Computed values

r²SCAN on HSE06 geometries run on periclase (magnesium monoxide), Tc(Mg), S = 1 center, net charge +1, near-D4h geometry finished: net spin on all the Mg atoms = 0.02 electrons, net spin on all the O atoms = 0.38 electrons, net spin on all the Tc atoms = 1.60 electrons